Simulation summary

Formula; Space group; System; Method; Remark; Result
SbVO4; I41md; -; r2SCAN meta-GGA; -; "computed largest E_g near the Fermi energy 0.917 eV; computed E_LUMO − E_HOMO 0.126 eV"
orthorhombic NaNpCO5; Pmn2_1; V_O[0] defect (site 3 of 4), supercell of 32 atoms; r2SCANh; doubtful; "computed largest E_g near the Fermi energy 1.552 eV; computed E_LUMO − E_HOMO 0.845 eV"
monoclinic Cu2CoCrO4 (copper cobalt chromium oxide); C2/m; -; HSE06 hybrid DFT; -; "computed largest E_g near the Fermi energy 2.623 eV; computed E_LUMO − E_HOMO 2.623 eV; largest local magnetic moment (spin contribution) 2.827 Bohr magnetons"
In3GaAl4As8; Pm; -; HSE06 hybrid DFT; -; "computed largest E_g near the Fermi energy 1.524 eV; computed E_LUMO − E_HOMO 1.524 eV"